Simulation summary

When Hg1 Ni2 Se3 in P-3m1 is calculated with optB86b-vdW (remark: doubtful: it includes the strain energy of another functional's geometry), the E_form is -0.3 eV per atom. When As1 Ca1 I1 Ti1 in Pmm2 is calculated with PET-OMat-S (machine-learned potential) (remark: doubtful: it relaxed to a cell whose proportions differ from the given one's by over 8%), the E_form is -0.6 eV per atom. We ran GFN1-xTB (tight binding) on ordered Si0.5Ge0.5 in R-3m and found that its lowest zone-centre optic mode frequency (negative when imaginary) is 69.32 1/cm. We ran DFT (PBE) on Br1 N1 Zn2 in Pnma (remark: doubtful) and found that its reciprocal of the direction-averaged inverse hole effective mass is 0.777 mₑ.